First-principles data

CoCp2 adsorbed on Si(110), with one H on each top Si atom, coverage 0.80 per nm², intact by r²SCAN+rVV10 -> minimum nonbonded C(ads)···Si(surf) distance 3.46 Å, largest Δr(Co–C) upon adsorption -0.055 Å, largest C-C bond length change upon adsorption 0.026 Å